Calculated properties

r2SCAN predicts that tetragonal Co₄Ga₃Ge (#123) (remark: doubtful; without LO-TO splitting) has a top zone-centre optical mode of 252 1/cm.

PBEsol gives orthorhombic Ca₃Ag₂Zn (#65) (remark: without LO-TO splitting) a top zone-centre optical mode of 183 1/cm.

EAM (force field) gives hexagonal Au₂Ag₇ (#189) (remark: without LO-TO splitting) a top zone-centre optical mode of 160 1/cm.

PBEsol gives VMo (Fd-3m) (remark: without LO-TO splitting) a top zone-centre optical mode of 300 1/cm.